With r²SCAN+rVV10, we obtain for In4Rb9As7 in P-1 (temperature: 400) a lattice thermal conductivity along the c axis at 400 K (BTE, r2SCAN) of 0.34 W/(m K).